Calculated properties

tetragonal potassium silver magnesium fluoride (K$_3$Ag$_2$MgF$_9$) (space group P4/mmm)
functional: r2SCAN
optical reflectivity R at 450 nm: 1 %
optical reflectivity R at 550 nm: 57 %
optical reflectivity R at 633 nm: 63 %
optical reflectivity R at 650 nm: 62 %

tetragonal intermetallic Nb$_2$AuAl (space group I4/mmm)
functional: r2SCAN
optical reflectivity R at 450 nm: 55 %
optical reflectivity R at 550 nm: 54 %
optical reflectivity R at 633 nm: 56 %
optical reflectivity R at 650 nm: 56 %